Computed values

formula, space group, theory, result
ScBa2AsO6, "Fm-3m, #225", r2SCAN meta-GGA, energy above hull 78 meV/atom; cohesive energy 5.63 eV/atom; density 6.35 g/cm³
RbYS2O8, "P-3, #147", r2SCAN meta-GGA, field gradient Vzz (S) -3.22 ×10²¹ V/m²; field gradient's asymmetry (S) 0.00; quadrupole coupling size (S) 5.40 MHz; highest NQR line (S) 2.70 MHz
Ga2ZnTe2S2, "C2, #5", r²SCAN+rVV10 shifted to the HSE06 gap, refractive index at long wavelengths 2.69; electronic permittivity 7.23; refractive index at 589 nm 2.97; birefringence at long wavelengths 0.112; birefringence at 589 nm 0.197; onset of direct absorption at 1 per μm 2.44 eV
Al2Ni4Sr3, "C2/m, #12", r2SCAN meta-GGA, nearest neighbours (Ni–Al) 2.39 Å; nearest neighbours (Sr–Ni) 3.03 Å
Hg2RbF5, "Cmcm, #63", r2SCAN meta-GGA, nearest neighbours (Hg–F) 2.25 Å; nearest neighbours (Rb–F) 2.77 Å
OsO2, "Pa-3, #205", r2SCAN meta-GGA, field gradient Vzz (O) -3.95 ×10²¹ V/m²; field gradient's asymmetry (O) 0.00; quadrupole coupling size (O) 2.45 MHz; highest NQR line (O) 0.734 MHz
GaZn6NiSr2, "R-3m, #166", r2SCAN meta-GGA, states at the Fermi level per eV per atom of its element (Sr 4d) 0.71; states at the Fermi level per eV per atom of its element (Ni 3d) 0.60; states at the Fermi level per eV per atom of its element (Zn 3d) 0.009; states at the Fermi level per eV per atom of its element (Ga 4s) 0.023; states at the Fermi level per eV per atom of its element (Ga 4p) 0.41
Ta3BiO9, "P2_1/m, #11", r2SCAN meta-GGA, elastic constant (C44) 58.1 GPa; elastic constant (C55) 106 GPa; elastic constant (C66) 75.5 GPa; elastic constant (C15) 5.1 GPa; elastic constant (C25) 21.4 GPa; elastic constant (C35) 9.9 GPa